Computed values

Calculations on Ru2CoPtAl4 (Cmmm) with HSE06 hybrid DFT yield a mean density of states in a window of roughly ±0.4 eV centred on E<sub>F</sub> of 0.240 states/eV per atom, a spin polarisation of the electronic states near the Fermi level of -3.28 % and a maximum local spin moment of 1.407 μB.